Formula & Symmetry & Case & Theory & Remark & Smallest-magnitude principal value of the ²⁹Si hyperfine tensor [MHz] & ²⁹Si A-tensor principal component of second-largest magnitude [MHz] & ²⁹Si HF tensor principal value A$_{ii}$ (largest in magnitude) [MHz] \\
\hline
4H-silicon carbide & - & fluorine–scandium defect pair ($\mathrm{F_{C}}$–$\mathrm{Sc_{Si}}$), 4H polytype, charge -1, spin 1/2, on the hexagonal site of Si and the quasi-cubic site of C, about Cs symmetry, nucleus: Si with 4 C at 1.84 to 1.89 Å, 5.16 Å from the atom with the most spin, mean of 2 alike & HSE & the isotropic part lacks core polarization & -7.84 & -8.01 & -10.9 \\
β-Si3N4 & P63/m & Hf on Si's site next to a vacancy of N, charge -2, spin 1/2, on the N site with 3 Si at a mean 1.74 Å, about Cs symmetry, nucleus: Si with 4 N at 1.68 to 1.75 Å, 3.03 Å from the atom with the most spin, mean of 2 alike & HSE & the isotropic part lacks core polarization & -8.63 & -9.22 & -10.7 \\
diamond cubic silicon & - & indium–selenium defect pair ($\mathrm{In_{Si}}$–$\mathrm{Se_{Si}}$), charge 0, spin 1/2, about C3v symmetry, nucleus: Si with 4 Si at 2.35 to 2.36 Å, 5.82 Å from the atom with the most spin, mean of 6 alike & HSE & probably depends on the cell's size; the isotropic part lacks core polarization & -18.9 & -19.2 & -20.7 \\
rutile GeO2 & P42/mnm & Al on Ge's site next to Si on Ge's site, charge 0, spin 1/2, about Cs symmetry, nucleus: Si with 6 O at 1.75 to 1.94 Å, part of the defect, 1.94 Å from the atom with the most spin & HSE & the isotropic part lacks core polarization & 14.0 & 15.0 & 15.1 \\
zircon-type ZrSiO$_{4}$ & - & aluminum–hydrogen defect pair ($\mathrm{Al_{Si}}$–$\mathrm{H_{i}}$), charge +1, spin 1/2, about C1 symmetry, nucleus: Si with 4 O at 1.62 to 1.63 Å, 3.44 Å from the atom with the most spin & HSE & the isotropic part lacks core polarization & 1.59 & 2.59 & 2.73 \\
quartz (silica) & P3$_{2}$21 & cadmium-on-silicon substitution ($\mathrm{Cd_{Si}}$), charge +2, spin 2, about C2 symmetry, nucleus: Si with 4 O at 1.60 to 1.63 Å, 3.44 Å from the atom with the most spin, mean of 2 alike & HSE & a lower, rearranged state exists; the ground state is unsure; the isotropic part lacks core polarization & 0.65 & 1.05 & 1.14 \\
HfSiO4 & I41/amd & Mn on Hf's site, charge +2, spin 5/2, about Cs symmetry, nucleus: Si with 4 O at 1.60 to 1.64 Å, 3.51 Å from the atom with the most spin & HSE & the isotropic part lacks core polarization & 8.69 & 9.35 & 10.1 \\
Si2N2O & Cmc21 & B on Si's site next to P on Si's site, charge +1, spin 1/2, about C1 symmetry, nucleus: Si with 1 O at 1.60 Å and 3 N at 1.70 to 1.81 Å, 1.81 Å from the atom with the most spin & HSE & not fully relaxed; the isotropic part lacks core polarization & 26.9 & 27.4 & 28.2 \\